DFT results

bare amorphous Al2O3, etch step *OH + *OH → *O + H2O(g) (H2O forming from OH and a neighbouring OH; once the site has reacted with 2 HF), at a site with one O that starts bonded to H at 0.97, Al at 1.86 and Al at 1.87 Å, whose 0.97 Å bond breaks, 1.11 nm² cell / r2SCAN+rVV10 (remark: one patch of a glass that a learned potential made) / O-H distance at the transition state (a bond that the reaction forms) 0.98 Å / scissile O–H bond length in the transition structure 2.19 Å / O···Al distance in the TS, shorter of the two bonds that break 1.93 Å / O···Al distance in the TS, longer of the two bonds that break 2.71 Å / lower bound on the imaginary frequency of the transition state 220 cm⁻¹
IGZO (InGaZnO₄) (P2/m), Li–F defect pair (Li_{Zn}–Fᵢ), with its cations ordered, net spin 3 μB at charge +1 and 2 μB at charge 0, in a metastable form at charge 0 / HISS + one-dimensional multiphonon theory with HSE06 coupling (remark: the same atoms are lower as another defect; from an extrapolated curve; such values missed their lab check badly, and real capture can be far faster) / direct multiphonon hole capture cross-section at 300 K, charge state 0 2.6e-15 cm²
bare (111)-oriented palladium surface, Cl atom (in Cl3Si; bonded to Si, and to Pd of the surface) of reacted SiCl4 (split into Cl3Si (on Pd) and Cl (on Pd)), coverage 0.95 per nm² / r2SCAN ΔSCF on r2SCAN+rVV10 geometries (remark: its lab check passed, but had no case like this; other products may be lower) / Cl 2p3/2 binding energy (referenced to the Fermi level, calibrated to one measured line) 198.22 eV
cobalt (Co) (Fm3̄m), free-standing [111] NW (diameter 0.47 nm), 10 atoms per repeat / GGA-PBEsol / broken-bond fraction of the ideal bulk-truncated structure (bulk bonds ≤ 2.94 Å) 50 % / share of atoms with fewer nearest neighbours than in the bulk (ideal cut) 100 %
splitting of surface-bound CH₃CH₂I into surface-bound CH₂CH₂I and H on the rhodium (111) surface already carrying 1.9 ethylcyclopentadienyl ligands per square nanometer, 1.57 nm² cell / harmonic transition-state theory on RPBE//rev-vdW-DF2 (remark: the barrier may be too high, as the path starts above the reactants' lowest state; any barrier to entering the layer is left out; only an estimate, as no saddle converged; may be too fast, as any rise to the separated fragments isn't counted; a reactant or product has no intact minimum; further bonds break past the saddle) / log10 of the reactive sticking probability at 300 °C, assuming no blocking by the layer -15.9
gas-phase ligand-exchange reaction SiH₂I₂ + SnCl₄ → SiHClI₂ + SnHCl₃ / PBE0-D3(BJ)//ωB97X-D3(BJ) (remark: not checked against measurements) / enthalpy of the singlet transition state relative to the separated reactants at 298 K 104.6 kJ/mol
anatase TiO₂ co-doped with 1 La and 1 P on Ti sites per 16 formula units, lowest arrangement found, stress-free, space group P1 / r2SCAN+rVV10 (remark: not checked against measurements) / shortest lattice parameter 3.738 Å / middle lattice parameter 3.868 Å / length of the longest unit-cell vector 9.800 Å / cell volume per formula unit 35.43 Å³ / maximum deviation of the atoms from their ideal crystallographic positions 0.75 Å
Si₀.₅Ge₀.₅(100)-(2×1) with the single dangling bond of every dimer atom passivated by H, band of the Ge-H stretch of GeH bonded to two Ge and Si (one mode per cell), 1.2 nm² cell / r2SCAN+rVV10 (remark: not checked against measurements; one random arrangement of the alloy) / integrated IR absorption intensity per cell, polarised along the surface normal 4.9 km/mol